Computed values

UMn4P2 in P42/mnm by r²SCAN => electrons per atom (filled shells, U 6d) 3.0, electrons per atom (filled shells, U 5f) 3.1, band centre from the Fermi level (filled shells, U 5f) -0.60 eV, electrons per atom (filled shells, Mn 3d) 5.7, band centre from the Fermi level (filled shells, Mn 3d) -3.03 eV, electrons per atom (filled shells, P 3p) 3.9
monoclinic Sr4BiAt5 in C2/m by r2SCAN+rVV10 => electrons per atom (filled shells, Bi 6s) 1.8, band centre from the valence band top (filled shells, Bi 6s) -9.41 eV, electrons per atom (filled shells, Bi 6p) 5.0, band centre from the valence band top (filled shells, Bi 6p) -0.73 eV, electrons per atom (filled shells, At 6p) 5.7, band centre from the valence band top (filled shells, At 6p) -2.88 eV
monoclinic Pb4HgBr8 in C2/m by r2SCAN+rVV10 => electrons per atom (filled shells, Pb 6s) 2.0, band centre from the valence band top (filled shells, Pb 6s) -7.32 eV, electrons per atom (filled shells, Pb 6p) 1.4, electrons per atom (filled shells, Hg 5d) 10, band centre from the valence band top (filled shells, Hg 5d) -4.05 eV, electrons per atom (filled shells, Br 4p) 5.4
tetragonal CaY4Se5 in I4/m by r²SCAN => electrons per atom (filled shells, Y 4d) 2.2, electrons per atom (filled shells, Se 4p) 4.7, band centre from the Fermi level (filled shells, Se 4p) -5.17 eV
orthorhombic Cs8Bi2Te in Immm by r2SCAN+rVV10 => electrons per atom (filled shells, Te 5s) 1.9, band centre from the valence band top (filled shells, Te 5s) -10.45 eV, electrons per atom (filled shells, Te 5p) 5.3, band centre from the valence band top (filled shells, Te 5p) -1.97 eV
rhombohedral Gd6TcO12 in R-3 by r²SCAN => electrons per atom (filled shells, O 2p) 4.8, band centre from the valence band top (filled shells, O 2p) -2.87 eV
tetragonal MnPtAuZn in P4mm by r²SCAN => electrons per atom (filled shells, Mn 3d) 5.5, band centre from the Fermi level (filled shells, Mn 3d) -3.58 eV, electrons per atom (filled shells, Pt 5d) 9.2, band centre from the Fermi level (filled shells, Pt 5d) -3.85 eV, electrons per atom (filled shells, Au 5d) 9.7, band centre from the Fermi level (filled shells, Au 5d) -5.27 eV
rhombohedral Na3SmBr6 in R-3 by r2SCAN+rVV10 => electrons per atom (filled shells, Sm 5d) 1.7, electrons per atom (filled shells, Br 4p) 5.6, band centre from the valence band top (filled shells, Br 4p) -0.92 eV